Calculated properties

2H-MoTe2 (P63/mmc) with O on 6.25% of the Te sites (1.6×10²¹ cm⁻³), bulk layered crystal, periodic array of neutral dopants, at the undoped r2SCAN+rVV10 lattice, no spin-orbit coupling by HSE06 on r2SCAN+rVV10 geometries (remark: not checked against measurements; other states lie between the host-like edges) => calculated gap between the doped cell's filled and empty bands (at the sampled k-points) 0.500 eV
Se-doped Ge (Fd-3m, 3.12 at.% substitutional Se, 1.4×10²¹ cm⁻³), periodic neutral impurities, r2SCAN lattice of the undoped host, spin-orbit coupling neglected, conduction band minimum taken at the L point by HSE06 on r2SCAN geometries (remark: not checked against measurements; a negative gap means that bands overlap; its carriers are neither clearly free nor bound) => calculated gap between the doped cell's filled and empty bands (at the sampled k-points) -0.196 eV